* Cu-In-Sn compound CuInSn₂ (P4/mmm, #123), neutral missing Cu atom (V(Cu)), 32-atom cell, from the pure elements: LDA (remark: doubtful: it includes the strain energy of another functional's geometry) formation energy -0.3 eV